Task: estimate the r2SCAN result for an added Ge atom in a-W36Si14N50 (largest-void insertion with ionic relaxation, mean of the per-site values) (remark: not checked against measurements; a learned potential made the glass; the glass settled further at some sites).
Answer: solution energy with respect to elemental bulk Ge 0.72 eV

Task: estimate the PBEsol on HSE06 geometries result for the Y_Al-Zr_Al associate in AlN (charge -1, spin 1, about Cs symmetry, nucleus: Zr with 5 N at 2.10 to 2.79 Å, part of the defect and with the most spin) (remark: hardly checked against measurements for such a metal; sensitive to the k-mesh; much of the isotropic part may be the PAW potential's error; the isotropic part is numerically unsure by about 3 MHz; the orbital term is left out, and may be large; the isotropic part lacks core polarization).
Answer: isotropic hyperfine parameter a for zirconium-91 2.78 MHz

Q: What does r2SCAN on r2SCAN+rVV10 geometries give for an N atom (bonded to 2 C, and to Ga of the surface) of intact adsorbed pyridine on bare (110) face of In0.5Ga0.5As (θ = 0.69 nm⁻²) (remark: the alloy is an ordered stand-in)?
A: The ground-state q_Bader(N) is -1.37 e.

Task: estimate the ωB97M-V on a saddle from the learned potential OrbMol-v2 result for the gas-phase protolysis TaH3Cp2 + HI → TaH3CpI + CpH (remark: not checked against measurements; DFT didn't confirm this saddle).
Answer: electronic energy of the transition structure in step 1 of the 2-step singlet mechanism referenced to the isolated reactants 111.2 kJ mol⁻¹ and electronic energy of the transition structure in step 2 of the 2-step singlet mechanism referenced to the isolated reactants 134.6 kJ mol⁻¹

Task: estimate the r2SCAN+rVV10 on rev-vdW-DF2 geometries result for an ordered monolayer of the thiol C11H22S (R-SH → RS* + ½ H2, R = undec-10-enyl) on bare (111)-oriented gold surface (5.49 molecules/nm², 2 per cell) (remark: this kind of calculation missed its lab check; without the metal adatoms that real thiolates bind; such changes were mostly too negative; without the herringbone reconstruction).
Answer: work function change upon coating -1.02 eV

Q: What does r2SCAN ΔSCF give for the Nb_Mo-Va_S associate in molybdenite (MoS2) [P63/mmc, no. 194] (2H polytype, at the measured lattice, charge -1, atom: S with 2 Mo at 2.37 Å and 1 Nb at 2.41 Å, 2.4 Å from the defect) (remark: such values missed their lab check, which had only other elements)?
A: The binding-energy shift of the S 2p photoemission peak from its position in the defect-free material is -0.72 eV, the S 2p initial-state CLS vs. defect-free bulk is -0.80 eV and the screening contribution to the S 2p binding-energy shift with respect to the pristine crystal is 0.08 eV.

Task: estimate the HSE06 result for H_O in the TiN(001)/a-ZrO2/TiN(001) stack with 5.2 excess O per nm² (site coordinated to 1 Ti and 2 Zr, 1.9 Å from the electrode's surface plane at interface 1, 8.6×10¹³ cm⁻²) (remark: one site in one model; includes a wider rearrangement of the stack; only its sign was checked against measurements).
Answer: electron Schottky barrier shift (positive if the effective work function rises) -0.16 eV

Q: What does DD-r2SCAN give for Ni on B's site in BN [F-43m] (net spin 2 μB at charge +1 and 3 μB at charge 0)?
A: The total mass-weighted distortion ΔQ (+1/0) is 0.47 amu^½ Å and the peak atomic displacement for the +1/0 charge-state pair is 0.04 Å.

Task: estimate the r2SCAN+rVV10 result for a free-standing θ-Al2O3(010) slab (C2/m) with 10 cation layers (3 adsorbed H2O per face per 64 Å² surface unit cell, indices based on a 11.8 × 2.9 × 5.6 Å unit cell) (remark: not checked against measurements).
Answer: cation interlayer relaxation Δd_1,2 vs. bulk (counted from the surface inward, top and bottom averaged) -6.4 %, cation interlayer relaxation Δd_2,3 vs. bulk (counted from the surface inward, top and bottom averaged) 3.4 %, cation interlayer relaxation Δd_3,4 vs. bulk (counted from the surface inward, top and bottom averaged) -0.8 %, cation interlayer relaxation Δd_4,5 vs. bulk (counted from the surface inward, top and bottom averaged) 0.5 % and cation interlayer relaxation Δd_5,6 vs. bulk (counted from the surface inward, top and bottom averaged) -0.2 %

Task: estimate the r2SCAN result for an In atom (bonded to 5 O at 2.06 to 2.18 Å) in amorphous mixed oxide of indium, gallium and zinc in the atomic proportions 3:1:1 (pristine structure from quench run 6) (remark: such values missed their lab check, which had only other elements; a learned potential made the glass).
Answer: ¹¹⁵In C_Q 110 MHz and asymmetry parameter of the nuclear quadrupole interaction 0.81

Task: estimate the HSE06 result for V_O near the interface of an amorphous Al2O3 layer on bixbyite In2O3(001) (2.5 Å inside c-In2O3 (bixbyite) from interface #2, site with 4 In neighbours) (remark: one site in one model; one charge is only metastable; this method missed its lab check).
Answer: vertical level above valence band of bixbyite In2O3 (charge +1 to 0) 3.27 eV, reorganisation energy released in charge state 0 after vertical charge transition from +1 0.47 eV, vertical level above valence band of bixbyite In2O3 (charge 0 to +1) 1.93 eV, reorganisation energy released in charge state +1 after vertical charge transition from 0 0.87 eV and mass-weighted distortion ΔQ (+1/0) 4.3 amu^½ Å

Q: What does r2SCAN+rVV10//rev-vdW-DF2 give for the TaSi2(10-12) surface reaction Si2H6* → SiH3SiH2* + H* (Si-terminated slab, 11.8 at./nm² of preadsorbed Si) (surface cell area 1.53 nm²) (remark: the same calculation in rev-vdW-DF2 missed its lab check on clean surfaces' barriers)?
A: The energy barrier for the surface reaction from the adsorbed initial state is 0.61 eV, the E_a,rev (from separately adsorbed products) is 2.07 eV and the transition-state level on the energy profile, with the gas-phase reactant as zero is 0.16 eV.

Task: estimate the HSE06 result for O-vacancy defect near the interface between GeO2 and Ge(110) (distance to interface 1 = 0.6 Å, in a-GeO2, Ge coordination number 2) (remark: one site in one model; shallow levels aren't counted).
Answer: q for all E_F within the Ge band gap 0.00 e

Task: estimate the ωB97X-D3(BJ) result for the ligand-exchange pathway from Ta(CH3O)5 + Al(CH3)3 to Ta(CH3O)4(CH3) + Al(CH3O)(CH3)2 in the gas phase.
Answer: length of the newly formed Ta–C bond in the first product 2.15 Å, Mayer bond order of the first product's new tantalum–carbon bond 1.08, Ta Hirshfeld charge (first product) 0.82 e, r(Al–O) for the bond formed in the second product 1.70 Å, Al-O Mayer BO (bond formed, product 2) 1.14 and Al Hirshfeld charge (product 2) 0.62 e

Q: What does r2SCAN give for Ca on Ga's site next to S on N's site in wurtzite GaN [P63mc] (in its lowest form at each charge) (remark: not checked against measurements)?
A: The Ω_rel at q = 0 is 22.4 Å^3, the strain derivative of the formation energy in charge state 0 under tensile biaxial strain in the (001) plane is -527 meV/% and the dE_f/dε (uniaxial stress ∥ [100], tensile ε > 0, q = 0) is -178 meV/%.

Task: estimate the HSE06 on r2SCAN geometries result for a Zn atom (bonded to 4 O; 3.76 Å from the defect) at an O vacancy (charge 0; the missing O was bonded to 1 Ga and 3 Zn; nearest metals Zn at 1.5 Å, Ga at 2.2 Å, Zn at 2.4 Å, Zn at 2.6 Å and Ga at 3.1 Å) in amorphous mixed oxide of indium, gallium and zinc in the atomic proportions 1:3:6 (remark: such values missed their lab check; a learned potential made the glass; it may ionize in a larger cell).
Answer: ⁶⁷Zn C_Q 22.0 MHz

Q: What does r2SCAN give for CuBe [Pm-3m, no. 221] (pure shear stress on the (110) plane in the [001] direction) (remark: not checked against measurements; in r2SCAN an instability sets in before the peak)?
A: The engineering shear strain γ_m corresponding to the stress maximum is 24.5 %.

Q: What does LAK on r2SCAN geometries give for Zn2SnO4 (P4122) with Si on 6.25% of the Zn sites (1.5×10²¹ cm⁻³) (periodic array of neutral dopants, site beside 4 O, at the undoped r2SCAN lattice, site symmetry 2, no spin-orbit coupling) (remark: the same calculation in HSE06 missed its lab check; another form is close in energy, and other methods may prefer it)?
A: The computed change in the gap between the host-like VBM and CBM on doping is -0.132 eV.

Task: estimate the r2SCAN+rVV10 result for Sr-doped polar orthorhombic Hf0.5Zr0.5O2 (Pca2₁) with Sr on 3.12% of cation sites and charge-compensating vacancies on 1.56% of O sites (in-plane lattice fixed to the polar phase's (111) plane at +2% biaxial strain, most stable orientation of this phase, one Zr16Hf15SrO63 special quasirandom structure).
Answer: unit-cell volume per cation site 34.53 Å^3 and σ_in-plane, mean (+ tensile, − compressive) 6.3 GPa

Task: estimate the PBEsol on r2SCAN+rVV10 geometries result for a wurtzite-phase Al0.67Sc0.33N(0001) layer between two aluminum (111) contacts held at the same potential (8 cation planes thick, ordered alloy with zigzag chains of the rarer cation, fcc Al strained to fit the film, abrupt single-domain model, polarized from bottom to top, with one N vacancy in the outermost layer at the top interface, one per 55 Å², neutral cell) (remark: not checked against measurements; an electrode reconstructed).
Answer: uncorrected energy cost of creating a vacancy, taking N2 at 0 K as the reference state 3.55 eV

Q: What does r2SCAN give for the Al-P pair (Al on Mo's site and P on Mo's site) in Mo [Im-3m] (108-site supercell) (remark: this method missed its lab check on indium's pairs in Cu and Ag; may not be converged with the k-mesh)?
A: The E_b of the most stable configuration found (E_b > 0 for attraction) is 0.027 eV.

Task: estimate the r2SCAN with HSE06 band edges result for Au on Zr's site in ZrSiO4 [I41/amd] (in the growth that favours it most, with chemical potentials relative to the elements of 0 eV for Au and -9.29 eV for Zr) (remark: not checked against measurements).
Answer: E_f(q = +3, E_F = E_VBM) 4.33 eV, E_f(q = +2, E_F = E_VBM) 4.74 eV, E_f(q = +1, E_F = E_VBM) 4.79 eV, E_f(q = 0, E_F = E_VBM) 5.72 eV, E_f(q = -1, E_F = E_VBM) 7.56 eV and E_f(q = -2, E_F = E_VBM) 10.40 eV

Task: estimate the ωB97X-D3(BJ) result for the transition state for conversion of GeCl4 and CH3C(O)OH into GeCl3OC(CH3)(O) and HCl by homogeneous vapor-phase protonolysis (via the spin-singlet route).
Answer: imaginary-mode wavenumber (magnitude) 539 1/cm and Σq_Hirshfeld (atoms of reactant 1) -0.14 e

Task: estimate the r2SCAN result for RuO2 [P42/mnm, no. 136] (rutile-type, pulled along [100] with all other stress components at zero) (remark: run without spin, though a magnetic state lies lower at the highest stress; past the first instability in r2SCAN).
Answer: separation of the ruthenium–oxygen neighbours most extended by the load at 17.5% applied tensile strain 2.021 Å, separation of the ruthenium–oxygen neighbours most extended by the load at 20% applied tensile strain 2.046 Å, separation of the ruthenium–oxygen neighbours most extended by the load at 22.5% applied tensile strain 2.078 Å, separation of the ruthenium–oxygen neighbours most extended by the load at 25% applied tensile strain 2.117 Å, separation of the ruthenium–oxygen neighbours most extended by the load at 27.5% applied tensile strain 2.162 Å and separation of the ruthenium–oxygen neighbours most extended by the load at 30% applied tensile strain 2.211 Å

Task: estimate the LAK on r2SCAN geometries result for an O atom (bonded to 1 In and 2 Ga; 3.73 Å from the defect) at an O vacancy holding two H (charge +2; as one H on metal and a hydroxyl; the missing O was bonded to 3 Ga; nearest metals Ga at 2.0 Å, Ga at 2.1 Å, Ga at 2.3 Å, Ga at 2.8 Å and Ga at 3.1 Å) in amorphous indium-gallium oxide (1:2 In:Ga) (remark: such values missed their lab check; a learned potential made the glass).
Answer: nuclear quadrupole coupling constant C_Q of ¹⁷O 4.75 MHz

Task: estimate the r2SCAN+rVV10 result for the reaction Si-O + HCl → Si-Cl + H-O of one molecule with one Si-O bond in a-Hf2Si2O5N2 (single typical site: bond length 1.67 Å, Si under attack with 2 O and 2 N neighbors, departing O with 2 Si neighbors and a bond angle of 129°) (remark: barely checked against measurements; a learned potential made the glass; other bonds change too; probably about 0.2 eV too low, to judge by coupled cluster on molecules; the search is unsure in glasses with a metal; the highest of 2 saddles).
Answer: E_TS (vs. free gas + empty glass) 1.63 eV and reaction barrier measured from the molecule's most stable state beside the bond 0.17 eV

Q: What does r2SCAN with HSE06 band edges give for a Cr_i center in CaF2 [Fm-3m, no. 225] (remark: a lower state may be missing; an unsure finite-size correction)?
A: The 0–0 transition energy for hole capture starting from charge state +1 is 5.72 eV, the d_FC (hole capture, initial charge state +1) is 2.21 eV, the mean phonon energy ħω for hole capture at q = +1 is 46 meV, the HR factor S, lower limit (h⁺ capture, charge state +1) is 47.9, the ΔE_b (classical, nonradiative hole capture, q = +1) is 1.39 eV and the emission linewidth at 300 K for hole capture by the +1 charge state is 0.89 eV.

Task: estimate the r2SCAN+rVV10 result for the band of the antisymmetric C-H stretch of CH3 bonded to Hf (2 modes per cell) at the reacting site after the step O-H* + Hf(MeCp)2Me(OMe) → O-Hf(MeCp)Me(OMe)* + MeCpH on hydroxylated (101) face of α-cristobalite SiO2 with 4.9 OH nm⁻² present as single silanols (cell area 1.6 nm²) (remark: such values missed their lab check in r2SCAN+rVV10; the product may have lower forms).
Answer: harmonic frequency ω of the band's lowest-frequency mode 3066 1/cm and maximum harmonic wavenumber among the band's modes 3078 1/cm

Q: What does transition-state theory with Eckart tunneling on ωB97M-V//ωB97X-D3(BJ) give for the gas-phase formation of Mo(HCOO)I3 and HI from MoI4 and HCOOH by protonolysis (remark: this method missed its lab check on rates)?
A: The log10 of the per-collision reaction probability at 100 °C in the high-pressure limit is -9.2, the log10 of the per-collision reaction probability at 200 °C in the high-pressure limit is -8.2, the log10 of the per-collision reaction probability at 300 °C in the high-pressure limit is -7.5 and the log10 of the per-collision reaction probability at 400 °C in the high-pressure limit is -7.0.

Q: What does RPBE give for a single Au adatom on Ag(111) under 3% of biaxial compression (remark: the same calculation in r2SCAN+rVV10 missed its lab check on metal adatoms)?
A: The E_ads (vs. isolated atom, negative = bound) is -1.994 eV.

Q: What does r2SCAN+rVV10 give for the etch step (*N)2(*NH)SiF + HCl(g) → (*N)2SiClF···*NH2 (HCl adding across the Si-N back bond (to *NH)) on a-Si3N4 with 4.3 NH2/nm² and 4.3 NH/nm² (reacting Si with initial Si–F 1.61 Å and Si–N 1.70, 1.78 and 1.82 Å, 1.16 nm² supercell) (remark: not checked against measurements; its edge-sharing tetrahedra may be unusually reactive; one patch of a glass that a learned potential made; one site of one small amorphous model; other bonds change too; the surface is metastable, as it has a lower form)?
A: The energy of the product state with respect to the non-interacting reactants is -2.36 eV.

Task: estimate the r2SCAN result for Pca2₁ HfO2 with 12.5% Ce on the cation sites (ε = 0% (biaxial), (001) film, Hf28Ce4O64 SQS supercell, uniform P reversal along the tetragonal-mediated path) (remark: the same calculation in r2SCAN+rVV10 missed its lab check; real films switch at far lower fields).
Answer: intrinsic coercive field from the maximum slope of the switching path, forward 14.1 MV/cm and ideal coercive field from the steepest point of the switching energy profile, backward 13.7 MV/cm